compound; case; method; remark; electric quadrupole interaction constant C_Q(⁶⁷Zn) [MHz]
amorphous InGaZnO4 of low density (4.75 g/cm³); "Zn atom (bonded to 4 O; 2.98 Å from the defect) at interstitial H (charge -1; as a hydroxyl; nearest metals Ga at 2.3 Å, In at 2.6 Å, Zn at 3.0 Å, Ga at 3.1 Å and In at 3.1 Å)"; HSE06 on r2SCAN geometries; "such values missed their lab check; a learned potential made the glass; metals trap two of the electrons, and in HSE06 such forms are almost never as stable as charge +1"; -17.7